Calculated properties

| compound | symmetry | method | d_min(Nb–first shell) [angstrom] | first-shell Nb bond distance (max.) [angstrom] |
|---|---|---|---|---|
| monoclinic Hf2Nb2Mo2C5 | Cm | r2SCAN | 2.101 | 2.301 |
| TaNb2N3 | Cm | r2SCAN | 2.227 | 2.244 |
| monoclinic VNbO5 | Pm | PBEsol | 1.877 | 2.103 |
| monoclinic NbAsI | Cm | PBE | 2.464 | 3.160 |
| monoclinic Ta2NbWO8 | C2/m | PBE | 2.033 | 2.104 |
| YNbO4 | P21 | PBEsol | 1.920 | 2.178 |